crystal & symmetry & case & method & remark & result \\
\hline
TlCl & Fm$\bar{3}$m & (001)-oriented surface, 13.1 Å film & PBE0@PBE & - & IP 6.61 eV \\
CuAlNCl & P3m1 & (11$\bar{2}$0)-oriented surface, 4.9 Å film & GGA-PBE & - & E$_{vac}$ − E$_{CBM}$ 4.04 eV \\
SnGe$_3$Si$_2$N$_8$ & Pm & Ga$_{Si}$ (site 1 of 2), 1 in 4 & rSCAN & doubtful & total spin magnetic moment of the cell 0.992 μB \\
InI & Cmcm & 2D slab, 1 layer & rev-vdW-DF2 & - & average nearest-neighbor distance ⟨d$_{NN}$⟩ 3.226 Å; geometric thickness (center to center of the outermost atoms) 3.606 Å; length of lattice vector a 4.867 Å \\
Ga & Cmce & Hg substituting for Ga, 1 in 32 & WC & - & density of states within about 0.4 eV of the Fermi energy 0.253 states/eV per atom \\
ordered MoS$_{1.5}$Te$_{0.5}$ & P2$_1$/m & 2D slab, 2 layers & PBE+D3(BJ) & - & E$_{vac}$ − E$_{CBM}$ 4.80 eV \\
Y3SeS2 & Immm & - & PET-MAD-S 1.6 (machine-learned potential) & - & arithmetic mean of the Voigt and Reuss shear moduli 37.45 GPa; VRH Young's modulus 98.09 GPa; maximum zone-centre vibrational frequency of the computational cell 280.5 cm-1; ΔH$_{mix}$ relative to YS (Fm$\bar{3}$m) and YSe (Fm$\bar{3}$m) 11.48 meV atom⁻¹; Hill-averaged Poisson ratio 0.310; speed of sound (longitudinal, polycrystalline) 5.137 km/s \\
WSeS & C2/m & - & r2SCAN+D3(BJ) & - & V/N 19.3 Å³ per atom \\
Sc$_2$CuGeN$_4$ & P$\bar{6}$m2 & (11$\bar{2}$0)-oriented surface, 5.1 Å film & vdW-DF & - & density of states within about 0.2 eV of the Fermi energy 0.304 states/eV per atom \\
gupeiite (Fe$_3$Si) & - & (110)-oriented surface, 5.9 Å film & GGA-PBEsol & - & average nearest-neighbor distance ⟨d$_{NN}$⟩ 2.391 Å; separation of the film's two opposite outermost atomic planes 3.988 Å; minimum nearest-neighbour distance 2.377 Å \\
RhCuAl4 & I422 & (100) surface, 12.0 Å film & GGA-PBEsol & - & electron work function 4.32 eV \\
WTe2MoO12 & P4/mmm & - & GGA-PBEsol & doubtful: the cell and its end members may not have kept one structure & ΔH$_{mix}$ relative to W$_3$MoO$_{12}$ (P4/mmm) and Te$_3$MoO$_{12}$ (P4/mmm) -28.61 meV atom⁻¹ \\
InGaS$_3$ & P1 & Pb$_{In}$ (4-fold site), 1 in 6 & r²SCAN & - & largest local magnetic moment (spin contribution) 0.236 μB \\
MgHgSe2 & P3m1 & (11-20) surface, 6.4 Å film & WC & - & surface energy γ 0.36 J m⁻² \\
In$_3$Ga$_3$AsP$_5$ & Cm & - & MACE-MPA-0 (machine-learned potential) & - & V/N 24.3 Å³ per atom \\
NaAuO$_2$ & C2/m & - & MACE-MPA-0 (machine-learned potential) & - & V/N 14.3 Å³ per atom \\